First-principles data

DFT-LDA run on Co₅Ni₃ in Cmmm, +2.25% strain applied along the [100] axis finished: magnetization M = 1.3 μB/atom
r²SCAN run on LaCoInGaBi in P-1, ordered P-1 structure finished: atomic volume = 24 Å³/atom
GGA-PBEsol run on CdHg₄Se₅ in I-4, -4.5% (001) biaxial strain finished: energy relative to the unstrained structure = 15.53 meV per atom, mean in-plane stress σ∥ (positive = tensile) = -1.932 GPa
GGA-PBEsol run on V₆TeSe in P3, pressurized to 12 GPa finished: atomic volume = 13 Å³/atom